Simulation summary

Formula; System; Method; Remark; Broken backbonds per supercell
initially bare Mo(110), after adsorbing 3.6 N per nm²; 0.84 nm² cell; r2SCAN+rVV10; -; 0.0
amorphous InGaZnO4 with 6.0 oxygen atoms per nm² of its clean surface exchanged for chlorine at 2 Cl per O; in-plane supercell area: 1.16 nm2; r2SCAN+rVV10; "a rebuilt layer, which a real surface needn't reach; one patch of a glass that a learned potential made"; 2
H/TiN(100) with 1.4 H atoms nm⁻² adsorbed on the originally clean surface; in-plane supercell area: 0.71 nm2; r2SCAN+rVV10; -; 0.0
HCl-treated bixbyite In2O3(111) (bare before treatment, 5.1 HCl/nm² adsorbed); in-plane supercell area: 1.78 nm2; r2SCAN+rVV10; a rebuilt layer, which a real surface needn't reach; 5
initially clean monoclinic ZrO2(-111) with 6.8 O atoms per nm² replaced by S; in-plane supercell area: 1.33 nm2; r2SCAN+rVV10; -; 0.0
formerly bare GaN(10-10) after exchanging 2.0 N per nm² for Cl at 3 Cl per N; in-plane supercell area: 0.99 nm2; r2SCAN+rVV10; -; 0.0
Br-covered Ag(100) at a coverage of 6.0 Br atoms/nm², starting from the clean surface; in-plane supercell area: 1.33 nm2; r2SCAN+rVV10; -; 0.0
N-covered Al(111) at a coverage of 4.8 N atoms/nm², starting from the clean surface; in-plane supercell area: 0.83 nm2; r2SCAN+rVV10; a rebuilt layer, which a real surface needn't reach; 1
Cl/NiAl(110) with 8.7 Cl atoms nm⁻² adsorbed on the originally clean surface; in-plane supercell area: 0.92 nm2; r2SCAN+rVV10; -; 0.0
N-covered Cu(110) at a coverage of 8.4 N atoms/nm², starting from the clean surface; in-plane supercell area: 0.72 nm2; r2SCAN+rVV10; a rebuilt layer, which a real surface needn't reach; 21
Br-covered Pt(111) at a coverage of 1.2 Br atoms/nm², starting from the clean surface; in-plane supercell area: 0.80 nm2; r2SCAN+rVV10; r2SCAN+rVV10's magnetism here may be an artefact; 0.0
2×1 dimer-reconstructed (100) face of Si0.5Ge0.5, with one Cl bonded to each dimer atom, once it has adsorbed 19.6 × 10¹⁴ O cm⁻²; in-plane supercell area: 1.23 nm2; r2SCAN+rVV10; "a rebuilt layer, which a real surface needn't reach; one random arrangement of the alloy"; 33